DFT results

Calculations on S incorporated on the C sublattice next to N incorporated on the C sublattice (S_C–N_C) in 4H-silicon carbide (minimum-energy configuration at every charge state) with DFT-HSE06 (remark: not checked against measurements) yield a relaxation volume (charge +1, Fermi level at the valence band top) of 9.0 Å³, a relaxation volume (charge +1, Fermi level at the conduction band bottom) of 9.3 Å³, a slope of the formation energy with tensile biaxial strain in the (001) plane (charge +1, Fermi level at the valence band top) of -343 meV/%, a slope of the formation energy with tensile strain under uniaxial stress along [100] (charge +1, Fermi level at the valence band top, minimum over orientations) of -162 meV/% and a slope of the formation energy with tensile strain under uniaxial stress along [100] (charge +1, Fermi level at the valence band top, maximum over orientations) of -83 meV/%.
Calculations on Hf incorporated on the Si sublattice next to Hf incorporated on the Si sublattice (Hf_Si–Hf_Si) in quartz (silica) (P3221) (minimum-energy configuration at every charge state) with DD-r2SCAN (remark: not checked against measurements) yield a relaxation volume (charge -1, Fermi level at the valence band top) of 49.8 Å³ and a relaxation volume (charge -1, Fermi level at the conduction band bottom) of 29.1 Å³.
With DFT-r2SCAN, we obtain for Li on Ga's site next to interstitial Li in wurtzite GaN (P63mc) (in its lowest form at each charge) (remark: not checked against measurements) a relaxation volume (charge +1, Fermi level at the valence band top) of 5.5 Å³, a relaxation volume (charge +1, Fermi level at the conduction band bottom) of 11.2 Å³, a slope of the formation energy with tensile biaxial strain in the (001) plane (charge +1, Fermi level at the valence band top) of -155 meV/%, a slope of the formation energy with tensile strain under uniaxial stress along [100] (charge +1, Fermi level at the valence band top, minimum over orientations) of -68 meV/% and a slope of the formation energy with tensile strain under uniaxial stress along [100] (charge +1, Fermi level at the valence band top, maximum over orientations) of -44 meV/%.
Calculations on an O vacancy next to Sc incorporated on the Zr sublattice (V_O–Sc_Zr) in monoclinic zirconia (P21/c) (minimum-energy configuration at every charge state) with DFT-HSE06 (remark: not checked against measurements) yield a relaxation volume (charge +1, Fermi level at the valence band top) of -1.2 Å³, a relaxation volume (charge +1, Fermi level at the conduction band bottom) of -1.8 Å³, a slope of the formation energy with tensile biaxial strain in the (001) plane (charge +1, Fermi level at the valence band top) of 40 meV/% and a slope of the formation energy with tensile strain under uniaxial stress along [100] (charge +1, Fermi level at the valence band top) of 20 meV/%.